Computed values

When AgAlSTe (C2) (C2 order) is calculated with r²SCAN, the mean atomic volume is 25.4 Å³/atom.

When RbPaF6 (Cmme) (at 2.5 GPa) is calculated with r²SCAN (remark: doubtful), the effective mass of electrons is 6.68 mₑ.